Computed values

Q: What does optB88-vdW give for a sheet of HfSeTe (remark: doubtful: the gap is so narrow that the bands may be crossed or inverted)?
A: The calculated lowest direct band-gap energy E_dir is 0.806 eV.